First-principles data

CSi (space group P6₃mc), nickel interstitial at the 90-degree C-core basal-plane Shockley partial, 4H polytype, Burgers vector 1/3⟨1-100⟩, line along ⟨11-20⟩, glide plane (0001), core structure: glide set, with the single-period reconstruction, one defect per 12.3 Å of line | HSE06 on r2SCAN geometries (remark: the same calculation in r2SCAN missed its lab check in Si; the clean core has a lower form, which was corrected for) | binding energy to the dislocation (positive = attractive) at a Fermi level 0.51 eV above the VBM 1.81 eV | binding energy to the dislocation (positive = attractive) at a Fermi level 2.61 eV above the VBM 2.00 eV
monoclinic HfO₂(001) hydroxylated to 7.6 bridged OH groups/nm², C atom (in CH3AlCl; bonded to 3 H and Al) of the adsorbed product of the step O-H* + AlMe2Cl → O-AlMeCl* + CH4, surface coverage 0.95 nm⁻² | r2SCAN+rVV10 (remark: the product may have lower forms) | d_min(C–H) 1.09 Å | longest C-H bond distance 1.10 Å | bond distance R(C–Al) 1.96 Å | Δz above the uppermost heavy atom of the adsorbate-free surface 2.6 Å
Si-site vacancy close to the interface of a HfO₂/SiO₂ bilayer on Si(001), upper Si(001)/SiO₂ interface 1, 4.4 Å into the Si, site with 4 Si bonding partners, E_F at the VBM of Si, against Si | HSE06 (remark: one site in one model; a nearby site is lower; a lower state of another sort isn't counted; not checked against measurements) | ΔE_f, charge state +1 4.00 eV | ΔE_f, charge state -1 4.70 eV
clean amorphous Al₂O₃ surface, F atom (bonded to Al of the surface) of reacted CF2 (split into CF (on Al and O) and F (on Al)), surface coverage 0.90 nm⁻² | HSE06 ΔSCF on r2SCAN+rVV10 geometries (remark: not checked against measurements; one small patch, and a learned potential made the glass; other products may be lower) | F 1s BE shift (reference: F attached to C in CF₂ vapor) -5.29 eV
substitutional nitrogen (N_O) near the interface in an amorphous Al₂O₃-on-InGaZn₄O₇ stack, both layers amorphous, 0.3 Å from interface 1 in a-Al₂O₃, coordinated by 1 Al, 1 Ga and 2 Zn | HSE06 (remark: one site in one model; not converged with the cell's size; this method missed its lab check) | ε(+1/-1) − E_VBM, a-InGaZn₄O₇ 1.25 eV | (+1/-1) charge transition level below the CBM of amorphous InGaZn₄O₇ 1.22 eV | ε(+1/-1) − E_VBM, a-Al₂O₃ 1.12 eV | (+1/-1) charge transition level below the CBM of amorphous Al₂O₃ 4.32 eV
CTi (space group Fm3̄m), N interstitial migration, lowest-energy state has N occupying a C site with that C displaced, N₂ partial pressure 1 bar, assuming dilute solution and no compound | r2SCAN + harmonic transition-state theory (remark: not checked against measurements; the lowest interstitial has a host atom off its site, which may take a high barrier to reach; in the undisturbed crystal it would dissolve less, bind to vacancies much more strongly and perhaps move faster) | log₁₀ of the permeability Φ (atoms m⁻¹ s⁻¹) at 100 °C -38.3 | log₁₀ of the permeability Φ (atoms m⁻¹ s⁻¹) at 400 °C -13.2 | log₁₀ of the permeability Φ (atoms m⁻¹ s⁻¹) at 800 °C -1.5
Si vacancy with added 4 H near the interface of pseudomorphic Si0.5Ge0.5 on Si(001), 3.4 Å deep in Si, measured from interface 1 | HSE06 (remark: one site in one model; not checked against measurements) | reaction energy ΔE of passivation by atom exchange with H₂ molecules, for a Fermi level in the middle of the Si₀.₅Ge₀.₅ band gap (ΔE < 0 if exothermic) -2.85 eV
a-SiCN:H (21 at.% H, Si₄₆N₃₂C₂₆H₂₈), reaction Si-H + HCl → Si-Cl + H2 of one molecule with one Si-H bond, evaluated at one typical 1.5 Å bond, with the attacked Si centre forming one Si–H bond (1.50 Å) and three Si–C bonds (1.82, 1.84, 1.88 Å), and the displaced H linked to 1 Si | PBE0-D3(BJ) on r2SCAN+rVV10 geometries (remark: the glass is a bond-switching model; this glass's gap and easiest reactions may be those of defects) | computed Γ-point band gap of the cell before the molecule is introduced 3.17 eV | computed E_g (supercell, Γ, pre-reaction complex) 2.79 eV | computed Γ-point band gap of the cell at the transition state 2.69 eV | computed HOMO–LUMO gap of the product cell at Γ 3.12 eV
SiO₂(101) (α-cristobalite, 4.9 single silanols/nm²), reaction Si-O-H* + SiH(NMe2)3 → Si-O-SiH(NMe2)2* + HNMe2 (next cycle's ligand exchange; following O-H* + SiCl4 → O-SiCl3* + HCl and then O-SiCl3* + H2O → O-SiCl2(OH)* + HCl and then O-SiCl2(OH)* + H2O → O-SiCl(OH)2* + HCl and then O-SiCl(OH)2* + H2O → O-Si(OH)3* + HCl; the grafted Si is bonded to one O of the surface), 1.63 nm² supercell | r2SCAN+rVV10 | position of the slab's highest filled level on the vacuum scale prior to the reaction step -7.95 eV | slab LUMO energy relative to vacuum before the reaction step -1.39 eV | vacuum-referenced highest occupied level of the reacted slab once any volatile product has desorbed -5.37 eV | slab LUMO energy relative to vacuum after the reaction step (any gaseous product removed) -1.49 eV
silicon monovacancy near the interface of Si₄O₅N₂ with the (001) face of silicon, 1.0 Å into the Si from interface 1, at a site bonded to 1 O + 3 Si | HSE06 (remark: one site in one model; this method missed its lab check) | unrelaxed charge transition level (+1 → 0, initial-state geometry) with respect to the valence band top of Si 0.69 eV | structural relaxation energy after vertical charging, q = +1 to q = 0 0.29 eV | unrelaxed charge transition level (0 → +1, initial-state geometry) with respect to the valence band top of Si 0.09 eV | structural relaxation energy after vertical charging, q = 0 to q = +1 0.31 eV | mass-weighted atomic displacement on charge capture or emission, ΔQ (+1/0) 2.5 amu^½ Å
tetragonal O₃SrTi (space group I4/mcm), Os on the Ti site, M_tot = 2 μ_B at q = 0, M_tot = 1 μ_B at q = -1 | HISS (remark: depends on the cell's size; may include a distortion of the host itself; this method missed its lab check) | transition level ε(0/−) measured from the VBM 3.45 eV | transition level ε(0/−) measured down from the CBM 0.61 eV
isolated Sb adatom on clean β-Si₃N₄(0001) | HSE06//r2SCAN+rVV10 (remark: the same calculation in r2SCAN+rVV10 missed its lab check on barriers; the surface is metastable, as it has a lower form) | E_d (hopping, easiest direction) 1.717 eV